Mg_5/(2×2)-O/Ru(0001) (θ_O = 0.25 ML, O at hcp sites), most stable isomer not lying flat on the surface / r²SCAN+rVV10 (remark: the slab's magnetism may be an artefact) / shortest Mg-Mg distance within the cluster 2.91 Å / shortest distance to a surface O atom 2.01 Å / net Hirshfeld spin moment on the cluster 0.2 μB / adhesion energy against the free cluster frozen in this shape (positive if bound) 7.44 eV
Mg_4 cluster on α-cristobalite SiO2(101) (2.4 OSiMe3/nm², 2.4 OH/nm²), most stable isomer not lying flat on the surface / r²SCAN+rVV10 / shortest Mg-Mg distance within the cluster 3.04 Å / shortest distance to a surface H atom 3.25 Å / net Bader charge on the cluster 0.14 e / net Hirshfeld spin moment on the cluster 0.0 μB / adhesion energy against the free cluster frozen in this shape (positive if bound) 0.29 eV
a 5-atom Mg cluster on monolayer h-BN, lowest heaped or upright form / r²SCAN+rVV10 / shortest Mg-Mg distance within the cluster 2.96 Å / shortest distance to a surface N atom 3.45 Å / net Bader charge on the cluster 0.16 e / net Hirshfeld spin moment on the cluster 0.0 μB / adhesion energy against the free cluster frozen in this shape (positive if bound) 0.50 eV
cluster of 3 Mg atoms on Pt(111), lowest in energy among the flat-lying isomers / r²SCAN+rVV10 (remark: the program warned about an electronic state) / shortest Mg-Mg distance within the cluster 3.15 Å / shortest distance to a surface Pt atom 2.51 Å / net Bader charge on the cluster 3.89 e / net Hirshfeld spin moment on the cluster 0.0 μB / adhesion energy against the free cluster frozen in this shape (positive if bound) 9.37 eV